Calculated properties

At the RPBE level, ordered Ta0.5Nb0.5C [P-6m2, hexagonal] (+1.5% biaxial strain parallel to (0001)) shows a near-Fermi-level density of states (DOS, window half-width ≈ 0.2 eV) of 0.856 states/eV per atom.
According to LDA, Ag4HfSe2S2 [P-421m, tetragonal] has a hole eff. mass (directional harmonic avg.) of 1.583 m_0.
According to LDA, ordered In0.5Ga0.5P0.5As0.5 [Pm, monoclinic] (+1.5% biaxial strain parallel to (100)) (remark: doubtful: the gap is so narrow that the bands may be crossed or inverted) has a computed bandgap energy of 0.09 eV.
According to MACE-MPA-0 (machine-learned potential), LiPb2O6I [Fm-3m, cubic] has a lowest optical phonon frequency at Γ (imaginary shown as negative) of -122.5 cm^-1.
At the PET-OMAD-S (machine-learned potential) level, NiPtAg2Cu4 [P4/mmm, tetragonal] (-1.2% biaxial strain parallel to (001)) shows an elastic strain energy of 0.864 meV/atom and a mean biaxial stress (tension positive) of -0.804 GPa.
According to PBEsol, a 2D slab of ordered BiBr0.5I0.5Cl2 has a hole eff. mass (directional harmonic avg.) of 2.702 m_0.
At the revPBE level, ordered Si0.625Ge0.375 [P-43m, cubic] (-2.4% biaxial strain parallel to (111)) shows a computed direct gap E_g,dir of 0.370 eV.
At the PBE level, BaGe [Cmcm] shows a near-Fermi-level density of states (DOS, window half-width ≈ 0.2 eV) of 0.324 states/eV per atom and a ⟨v_F⟩ of 3.344 10⁵ m/s.
According to PBEsol, rock-salt SnSb (+1% biaxial strain parallel to (001)) has a lowest optical phonon frequency at Γ (imaginary shown as negative) of 70.64 cm^-1.
According to PBE0@PBE, Al3As2Sb [P3m1, trigonal] has a computed direct gap E_g,dir of 1.940 eV.
According to WC, BaTiTe3 [P63/mmc, hexagonal] has a lowest optical phonon frequency at Γ (imaginary shown as negative) of -65.26 cm^-1.
At the rev-vdW-DF2 level, ordered Sn0.5Ge0.5S0.5Se0.5 [Pmc21, orthorhombic] (+2% biaxial strain parallel to (001)) shows a computed direct gap E_g,dir of 0.832 eV.
According to MACE-MPA-0 (machine-learned potential), ordered Sc0.25Ga0.75N [P-6m2, hexagonal] has a volume per atom of 11.7 Å3/atom.
At the AM05 level, infinite-layer SrCuO2 shows a volume per atom of 13.1 Å3/atom.
According to PBEsol, NiCu2Al [F-43m, cubic] (at p = 3 GPa) has a lowest optical phonon frequency at Γ (imaginary shown as negative) of 181.1 cm^-1.
At the vdW-DF-cx level, ordered Cd0.5Zn0.5Sc2O4 [F-43m, cubic] shows a hole eff. mass (directional harmonic avg.) of 0.946 m_0.
According to PBE+D3(BJ), TaWS4 [Cm, monoclinic] (+2.4% [100] uniaxial strain) has an elastic strain energy of 1.489 meV/atom and a σ_uniaxial (tensile > 0) of 1.217 GPa.
At the r²SCAN level, GeSi2N4 [R3m] (at 16 GPa) shows a hole eff. mass (directional harmonic avg.) of 0.832 m_0.
At the PBEsol level, MgNiO2 [R-3m, rhombohedral] shows a magnetic moment of 0.50 Bohr magnetons per atom.
At the PET-MAD-S 1.6 (machine-learned potential) level, SnMgSe2 [R-3m, rhombohedral] shows a volume per atom of 24.1 Å3/atom.
According to PBE, TaSiC2 [P-4m2, tetragonal] has a Debye temperature Θ_D from the average sound velocity of 409.3 K.
According to PBEsol, MnFeNiO4 [Imma] (at 2.5 GPa) (remark: doubtful: the average over energy may be far from the value at the Fermi level itself, and can even change the other way) has a spin polarisation in the vicinity of the Fermi level of 66.22 %.
According to PET-OMat-S (machine-learned potential), Ta2W3CN4 [P-6m2, hexagonal] has a B_0 of 335 GPa.
According to PBEsol, La2FeAlO6 [P4/mmm, tetragonal] has a near-Fermi-level density of states (DOS, window half-width ≈ 0.2 eV) of 0.259 states/eV per atom and a spin polarisation in the vicinity of the Fermi level of -58.05 %.